Crystal	Symmetry	System	Theory	Remark	Gallium-69 contact hyperfine constant [MHz]	⁶⁹Ga anisotropic hyperfine parameter b (A∥ = a + 2b) [MHz]
wurtzite gallium nitride	-	Sc-on-Ga substitution next to an interstitial F atom, charge 0, spin 1/2, about Cs symmetry, nucleus: Ga with 4 N at 1.95 Å, 1.95 Å from the atom with the most spin, mean of 2 alike	HSE06	this charge is never the stable one; the isotropic part lacks core polarization	-76.5	-1.92
monoclinic gallium(III) oxide	-	Mo-on-Ga substitution, charge +1, spin 1, on the Ga site with 6 O at a mean 2.00 Å, about C1 symmetry, nucleus: Ga with 4 O at 1.82 to 1.87 Å, 3.36 Å from the atom with the most spin	HSE06	the isotropic part lacks core polarization	34.8	1.71
cubic gallium arsenide	-	S-on-As substitution next to the Ga vacancy, charge 0, spin 1, about Cs symmetry, nucleus: Ga with 4 As at 2.44 to 2.47 Å, 2.44 Å from the atom with the most spin, mean of 2 alike	r2SCAN on HSE06 geometries	the ground state is unsure; the isotropic part lacks core polarization; in a test radical the isotropic part was over 25% off the all-electron value	-19.6	1.74
zinc-blende GaP	F-43m	Te on P's site next to interstitial H, charge +1, spin 1/2, about Cs symmetry, nucleus: Ga with 4 P at 2.34 to 2.38 Å and 1 H at 2.56 Å, 3.92 Å from the atom with the most spin, mean of 2 alike	PBEsol on HSE06 geometries	this charge is never the stable one; the isotropic part lacks core polarization	227	7.35
w-aluminum nitride	-	Ga-on-Al substitution next to an interstitial H atom, charge 0, spin 1/2, about Cs symmetry, nucleus: Ga with 4 N at 1.94 to 1.95 Å, part of the defect, 2.46 Å from the atom with the most spin	r2SCAN on HSE06 geometries	this charge is never the stable one; the isotropic part lacks core polarization; in a test radical the isotropic part was over 25% off the all-electron value	20.5	1.38